Computed values

DFT-PBE gives monoclinic ordered NiGe0.5Si0.5 [P2_1/m] a lattice constant a of 5.289 Å, a lattice constant b of 3.408 Å and a lattice constant c of 5.766 Å.

PBE+D3(BJ) gives trigonal Zn2PBr [P3m1] (remark: doubtful) a shear modulus (Hill average) of 7.06 GPa, a Young's modulus (Hill average) of 19.90 GPa, an elastic constant C11 of 73.66 GPa, an elastic constant C12 of 68.22 GPa, an elastic constant C13 of 10.10 GPa and an elastic constant C33 of 44.74 GPa.

r2SCAN+D3(BJ) gives trigonal ordered In0.5Al0.5N [P3m1] a static dielectric constant of 10.

DFT-PBEsol gives the point defect Cu(Co) (site 1 of 2) in monoclinic IrCo2NiSi4 [Pm] (sublattice concentration 1/8) a density of states within about 0.4 eV of the Fermi level of 0.324 states/eV per atom.

DFT-PBE predicts that the (010) surface of Fe3Co [Cmmm] (6.0 Å film) has a mean distance to the nearest neighbour of 2.431 Å, a distance between the film's outermost nuclei of 4.049 Å and a shortest distance between two atoms of 2.382 Å.

DFT-PBE predicts that a two-dimensional (2D) nanosheet of Hf6S10TeSe has a formation energy of -1.5 eV per atom.

DFT-PBEsol gives orthorhombic ordered TaGe0.5Si1.5 (010) [Amm2] (film thickness 4.6 Å) a density of states within about 0.2 eV of the Fermi level of 0.595 states/eV per atom.

DFT-PBE gives B substituting for Si (site 2 of 2) in HfZrSi2O8 [I-4m2] (16.7% B) a net spin moment of the cell of 0.999 μB and a largest spin moment on one atom of 0.178 μB.

HSE06@PBE gives rutile HfO2 (100) (film thickness 12.1 Å) a computed band gap of 5.9 eV. Experimentally, HfO2 (phase not stated) has a band gap of 6.0 eV (gate oxide).

DFT-PBEsol gives monoclinic Pd2Pt2Si3Ge [Pm] a volume of 15 Å³ per atom.

DFT-PBEsol predicts that the point defect Cu(Co) (4-fold site) in orthorhombic Co2AlO4 [Imma] (sublattice concentration 1/8) (remark: doubtful: the moment doesn't fit the electron count, so bands are partly filled on this k-mesh) has a net spin moment of the cell of 3.249 μB and a largest spin moment on one atom of 2.443 μB.

DFT-PBE gives rhombohedral Al2O3 (11-20) [R-3] (film thickness 9.6 Å) (remark: doubtful: it includes the strain energy of another functional's geometry) a surface energy of 1.7 J/m². As measured, Al2O3 (phase not stated) has a mean surface energy of 0.905 J/m² (face).